Compound	Symmetry	System	Functional	Remark	Result
BaAg$_{2}$BiAs	P4/nmm	-	DFT-HSE06	-	calculated band gap 0.00 eV
MoCuAl$_{4}$	P4/mmm	tungsten at the molybdenum position, 1 in 4	vdW-DF3-opt1	-	substitution energy 0.47 eV
Sr$_{3}$Pd$_{7}$Si$_{2}$	C2/m	arsenic at the silicon position, 1 in 6	DFT-r2SCAN	-	lattice constant a 9.936 Å; lattice constant b 5.735 Å; lattice constant c 8.825 Å; mean distance from the doped site to its 6 nearest neighbours 2.483 Å; change in volume per atom 0.583 %
MoPt(101) slab	P4/mmm	6.8 Å film	MEAM (force field)	-	surface energy 2.26 J/m2
In8Sn3	C2/m	-	DFT-PBEsol	-	volume 25.8 Å³/atom
BaLaBi	I4/mmm	-	DFT-r2SCAN	-	volume 40.3 Å³/atom
BiSF	-	oxygen at the sulfur position in a sheet, 14.3% O	DFT-r2SCAN	doubtful	electron affinity 5.03 eV
Pt$_{4}$CuGa	C2/m	-	PET-MAD-S 1.6 (machine-learned potential)	-	shear modulus (Hill average) 65.71 GPa; Young's modulus (Hill average) 177.6 GPa; Poisson's ratio (Hill average) 0.352; longitudinal speed of sound in a polycrystal 4.050 km/s; transverse speed of sound in a polycrystal 1.938 km/s; elastic Debye temperature 266.4 K